{"formula": "(101̄0)-oriented MgRuAs surface", "sg": "P6̄2m", "case": "17.3 Å thick", "xc": "r²SCAN", "surface energy γ [J m⁻²]": 1.46}
{"formula": "(100)-oriented Ba₄SbTe₂Cl surface", "sg": "I4/mmm", "case": "10.3 Å thick", "xc": "GGA-PBEsol", "surface energy γ [J m⁻²]": 0.30}
{"formula": "(101̄0)-oriented Mg₃Ir₂PtIn₃ surface", "sg": "P6̄2m", "case": "13.2 Å thick", "xc": "HSE", "remark": "doubtful: it includes the strain energy of another functional's geometry", "surface energy γ [J m⁻²]": 1.17}
{"formula": "(110)-oriented Cd₂OS surface", "sg": "Cmc2₁", "case": "3.5 Å thick", "xc": "HSE", "surface energy γ [J m⁻²]": 0.28}
{"formula": "(100)-oriented Sc₃AuO₆ surface", "sg": "P1̄", "case": "12.7 Å thick", "xc": "r²SCAN", "surface energy γ [J m⁻²]": 1.49}
{"formula": "AuIn6Bi2", "sg": "P2/m", "case": "(110) surface, 7.6 Å film", "xc": "GGA-PBEsol", "surface energy γ [J m⁻²]": 0.38}
{"formula": "(112̄0)-oriented Mo₂Ru₃Ni surface", "sg": "P6̄m2", "case": "4.1 Å thick", "xc": "MACE-MPA-0 (machine-learned potential)", "surface energy γ [J m⁻²]": 2.55}
{"formula": "(100)-oriented ordered Ga₀.₆Al₀.₄P surface", "sg": "Imm2", "case": "7.7 Å thick", "xc": "mBEEF", "remark": "doubtful: it includes the strain energy of another functional's geometry", "surface energy γ [J m⁻²]": 0.88}
{"formula": "(101)-oriented aluminum antimonide surface", "sg": "P4₂/mnm", "case": "11.3 Å thick", "xc": "DFT-LDA", "remark": "doubtful: it includes the strain energy of another functional's geometry", "surface energy γ [J m⁻²]": 0.62}
{"formula": "Pt2CuAl", "sg": "I4/mmm", "case": "(100) surface, 9.9 Å film", "xc": "MACE-MPA-0 (machine-learned potential)", "surface energy γ [J m⁻²]": 1.64}
{"formula": "(110)-oriented ZrAg₅ surface", "sg": "P4/mmm", "case": "8.3 Å thick", "xc": "DFT-LDA", "remark": "doubtful: it includes the strain energy of another functional's geometry", "surface energy γ [J m⁻²]": 1.61}
{"formula": "(100)-oriented YTiGe surface", "sg": "I4/mmm", "case": "4.0 Å thick", "xc": "r2SCAN+rVV10", "remark": "doubtful: it includes the strain energy of another functional's geometry", "surface energy γ [J m⁻²]": 1.70}
{"formula": "(100)-oriented ThCr2Si2-type HoFe₂Si₂ surface", "sg": "I4/mmm", "case": "3.9 Å thick", "xc": "r²SCAN", "remark": "doubtful: the cell isn't fully relaxed", "surface energy γ [J m⁻²]": 1.89}
{"formula": "Ag2ClBr", "sg": "Fmm2", "case": "(100) surface, 11.2 Å film", "xc": "N12-SX", "remark": "doubtful: it includes the strain energy of another functional's geometry", "surface energy γ [J m⁻²]": 0.06}
{"formula": "(101̄0)-oriented Co₂AlSi₂ surface", "sg": "P3̄m1", "case": "13.5 Å thick", "xc": "r²SCAN", "surface energy γ [J m⁻²]": 2.46}
{"formula": "(001)-oriented β-zinc molybdate surface", "case": "7.3 Å thick", "xc": "HSEsol", "remark": "doubtful: it includes the strain energy of another functional's geometry", "surface energy γ [J m⁻²]": 1.06}